Simulation summary

HSE06 run on Si, Ni–B defect pair (Niᵢ–B_Si), charge 0, spin 1/2, about Cs symmetry, nucleus: Si with 4 Si at 2.36 to 2.44 Å and 1 Ni at 2.44 Å, 2.44 Å from the atom with the most spin, mean of 2 alike (remark: the isotropic part lacks core polarization) finished: ²⁹Si A-tensor principal component of least magnitude = -2.96 MHz, middle principal silicon-29 HFC value by magnitude = -5.29 MHz, ²⁹Si principal hyperfine coupling constant of largest magnitude = -14.2 MHz
HSE06 run on beta-Si₃N₄ in P6₃/m, Rh atom occupying a Si lattice site, charge 0, spin 1/2, about Cs symmetry, nucleus: Si with 4 N at 1.69 to 1.74 Å, 3.13 Å from the atom with the most spin, mean of 2 alike (remark: the isotropic part lacks core polarization) finished: ²⁹Si A-tensor principal component of least magnitude = -18.7 MHz, middle principal silicon-29 HFC value by magnitude = -19.1 MHz, ²⁹Si principal hyperfine coupling constant of largest magnitude = -24.1 MHz
HSE06 run on α-quartz SiO₂ in P3₂21, Li–C defect pair (Liᵢ–C_Si), charge 0, spin 1/2, about C1 symmetry, nucleus: Si with 4 O at 1.61 to 1.62 Å, 2.92 Å from the atom with the most spin (remark: the isotropic part lacks core polarization) finished: ²⁹Si A-tensor principal component of least magnitude = -9.95 MHz, middle principal silicon-29 HFC value by magnitude = -10.3 MHz, ²⁹Si principal hyperfine coupling constant of largest magnitude = -16.8 MHz